First-principles data

BaAu$_{2}$ (11$\bar{2}$0) (P6/mmm, #191), d$_{slab}$ = 12.0 Å; PBE+D3(BJ); E$_{vac}$ − E$_{F}$ 3.3 eV
HfZr$_{2}$Se$_{6}$ (R$\bar{3}$, #148), freestanding sheet, 3-layer stack; HSE06@PBE; theoretical minimum direct band gap 2.088 eV
Ga$_{2}$AlAs$_{2}$Sb (Imm2, #44); DFT-PBEsol (remark: without LO-TO splitting); highest Γ-point phonon frequency 355 cm⁻¹
VNbO$_{4}$ (100) (I$\bar{4}$m2, #119), d$_{slab}$ = 3.9 Å; RPBE (remark: doubtful: it includes the strain energy of another functional's geometry); surface energy γ 0.4 J/m²
Si2CGe (P-4m2), (100) surface, 15.6 Å film; DFT-PBE; electronic DOS in a window of about ±0.2 eV centered on the Fermi energy 0.111 states/eV per atom
GeBi2Te4, neutral Bi-on-Ge antisite in a sheet, under +1% of biaxial strain in its plane, 28-atom cell, from the pure elements; DFT-PBEsol; energy of formation 0.0 eV
Al$_{2}$AsSb (P1, #1); DFT-PBEsol; theoretical maximum bandgap in the neighbourhood of the Fermi energy 0.466 eV; theoretical energy separation between the highest filled and lowest empty states 0.466 eV
Rb$_{2}$S$_{3}$ (rubidium trisulfide) (Cmc2$_{1}$, #36), (100)-oriented surface, d$_{slab}$ = 3.7 Å; HSE06@PBE; theoretical bandgap energy 2.6 eV
A15 Zr$_{3}$Au, neutral C at an interstitial site, 32-atom host supercell; DFT (LDA); electronic DOS in a window of about ±0.4 eV centered on the Fermi energy 0.971 states/eV per atom
Mo$_{2}$SSe$_{3}$ (P3m1, #156), neutral H at an interstitial site, 24-atom host supercell, chemical potentials taken from the elemental phases; DFT (LDA) (remark: doubtful: it includes the strain energy of another functional's geometry); energy of formation 0.7 eV
MnFe5 (P2/m), (100) surface, 7.2 Å film; DFT-r2SCAN (remark: doubtful); E$_{vac}$ − E$_{F}$ 3.7 eV
MgY$_{2}$Ge$_{2}$ (P4/mbm, #127), substitutional Si impurity at the Ge site, dopant: Si, 25%; DFT-PBEsol; cell length a 7.180 Å; length of lattice vector c 4.185 Å; average nearest-neighbor distance at the doped site 2.460 Å; change in average atomic volume -0.745 %